| formula | space group | system | theory | result |
|---|---|---|---|---|
| As4Cu6S12Zn3 | No. 1 | - | an independent-particle absorption spectrum (r2SCAN+rVV10, shifted to HSE06's gap) | calculated height of the onset of absorption above the band gap 0.05 eV; birefringence at 589 nm 0.225; refractive index at 589 nm 3.41 |
| KSbZn | No. 194 | - | DFT-HSE06 | calculated least direct gap 1.42 eV |
| As2K2Pd | No. 63 | - | DFT-HSE06 | calculated least direct gap 1.60 eV |
| orthorhombic CaZrO3 | Pnma | - | DFT-r2SCAN | electronic permittivity by r2SCAN 4.27 |
| Sc3TiN4 | Cmmm | - | G0W0 from r2SCAN | lifetime of electrons at 2 eV by G0W0 3.3 fs; inelastic mean free path of electrons at 2 eV by G0W0 1.1 nm; inelastic mean free path of electrons at 5 eV by G0W0 0.57 nm; lifetime of holes at 2 eV by G0W0 25.6 fs; inelastic mean free path of holes at 2 eV by G0W0 12.3 nm |
| C3MgZr4 | No. 166 | - | G0W0 from r2SCAN | lifetime of electrons at 2 eV by G0W0 6.1 fs; inelastic mean free path of electrons at 2 eV by G0W0 2.0 nm; inelastic mean free path of electrons at 5 eV by G0W0 0.6 nm; lifetime of holes at 2 eV by G0W0 8.1 fs; inelastic mean free path of holes at 2 eV by G0W0 2.3 nm |
| Ag2CdO4Si | No. 82 | - | DFT-HSE06 | calculated least direct gap 2.19 eV; density 6.44 g/cm³; energy above competing phases 78 meV/atom |
| Nb3Pd | No. 223 | (100) facet | DFT-r2SCAN | surface energy 2.46 J/m² |